DFT results

crystal	space group	system	functional	remark	refractive index n	optical birefringence	measured
Ca2MgSi2O7	P-421m	-	DFT-LDA	of the electrons alone, at long wavelengths	1.72	0.00918	refractive index = 1.633 (akermanite, single crystal, at 589 nm, single listed index), size of the birefringence = 0.006 (åkermanite)
kyawthuite (BiSbO4)	C2/c, monoclinic	-	r²SCAN	of the electrons alone, at long wavelengths	2.22	0.112	-
Y3Ga5O12	Ia-3d, cubic	on the r2SCAN+D4 structure	r²SCAN	of the electrons alone, at long wavelengths	1.96	0.000	refractive index = 1.93 (single crystal, at 633 nm)
scheelite LiGdF4	-	on the r2SCAN structure	r2SCAN with independent particles and r2SCAN's gap, at 589 nm	-	1.57	0.0187	-
spinel MnFe2O4	-	-	HSE	of the electrons alone, at long wavelengths	2.30	0.000	refractive index = 2.3 (jacobsite, at 589 nm)
grossular (Ca3Al2Si3O12)	-	-	GGA-PBEsol	of the electrons alone, at long wavelengths	1.81	0.000	refractive index = 1.74 (grossular, polycrystal, at 589 nm)
zincospiroffite (Zn2Te3O8)	-	-	PBE+D3	of the electrons alone, at long wavelengths	2.12	0.286	-
SrGa2S4	Fddd, orthorhombic	-	RPBE	of the electrons alone, at long wavelengths	2.22	0.253	-